DFT results

With r2SCAN+rVV10, we obtain for the etch step PF3(g) → F (on 1 Ti) + PF2 (on 1 O and 1 Ti) (PF3 breaking its P-F bond) on bare anatase TiO2(101) slab (in-plane cell area of 1.16 nm²) a F-P distance at the transition state (a bond that the reaction breaks) of 1.92 Å.